With HSE06, we obtain for Hf4Ti2SiGe3 (space group Amm2) (-1.2% uniaxial strain along [100]) a calculated energy gap of 0.00 eV.